r²SCAN run on praseodymium oxytelluride(001) slab in #139, top layer half a plane of Te, then Pr, from the bulk band edges (remark: 4f levels left out) finished: ionization potential = 6.17 eV
r²SCAN run on Ba3Ga4Si2 in C2/m, (20-1) surface, ending in Ga over Ba finished: outer atoms move out from slab middle (Ga) = -0.05 Å
r2SCAN+rVV10 run on tantalum carbosulfide in #166 finished: layer thickness between outermost nuclei = 5.57 Å, layer strain when freed = 0.0 %, layer spacing in the crystal = 8.60 Å, shortest contact between layers = 3.58 Å
r²SCAN run on ZrCuGeP(112) slab in #129, top layer P, then Zr2Cu2Ge2 finished: tensile surface stress averaged over directions = 2.2 N/m
r2SCAN+rVV10 with HSE06 band edges run on Rb3Ac2BiS6 in #12, S vacancy (V_S), on the 8j site with fractional coordinates 0.23, 0.34, 0.71 finished: zero phonon line (electron capture at charge +2) = 1.93 eV, relaxation energy (electron capture at charge +2) = 0.64 eV, mean phonon energy (electron capture at charge +2) = 21 meV, lower bound on the Huang Rhys factor (electron capture at charge +2) = 30.8, classical barrier to nonradiative capture (electron capture at charge +2) = 0.65 eV, emission peak if radiative (electron capture at charge +2) = 1.29 eV
r2SCAN+rVV10 with HSE06 band edges run on HgCd2Se2S in #36, N dopant on a S site (N_S) finished: transition level above valence band (0/-1) = 0.08 eV, transition level below conduction band (0/-1) = 1.12 eV
r2SCAN+rVV10 with HSE06 band edges run on Hf2TiS6 in #12, Hf self-interstitial (Hf_i) (remark: further charges may be stable) finished: transition level above valence band (+1/0) = 1.30 eV, transition level below conduction band (+1/0) = 0.00 eV
r2SCAN with HSE06 band edges run on BaCu2GeS4 in #152, Co dopant on a Cu site (Co_Cu), growth conditions giving the lowest defect formation energy (remark: further charges may be stable) finished: formation energy with Fermi level in mid gap = 0.58 eV
r²SCAN run on Sc2GeO5(001) slab in #15, top layer half a plane of Sc, then O, O, 2 O, Sc, GeO, GeO, Sc, 2 O, O, O and 2 Sc, from the bulk band edges finished: ionization potential = 6.07 eV
r2SCAN with HSE06 band edges run on rutile (titanium(IV) oxide), Nb dopant on a Ti site (Nb_Ti) (remark: further charges may be stable) finished: zero phonon line (hole capture at charge 0) = 3.18 eV, relaxation energy (hole capture at charge 0) = 0.72 eV, mean phonon energy (hole capture at charge 0) = 78 meV, lower bound on the Huang Rhys factor (hole capture at charge 0) = 9.3, classical barrier to nonradiative capture (hole capture at charge 0) = 2.10 eV, emission peak if radiative (hole capture at charge 0) = 2.46 eV
r2SCAN+rVV10 run on C9H6CoN6O2 in #12 finished: exfoliation energy = 22.0 meV/Å², exfoliation energy = 36 meV/atom, layer ionisation energy = 5.09 eV, layer electron affinity = 3.63 eV, layer net moment = 3 μB per formula unit
r²SCAN run on bixbyite scandium sesquioxide, H–Mg defect pair (H_i–Mg_Sc) finished: binding energy (positive if they attract) (Mg_Sc(-1) + H_i(+1) → Mg_Sc–H_i(0)) = 0.52 eV, binding energy (positive if they attract) (Mg_Sc(-1) + H_i(-1) → Mg_Sc–H_i(-2)) = -0.19 eV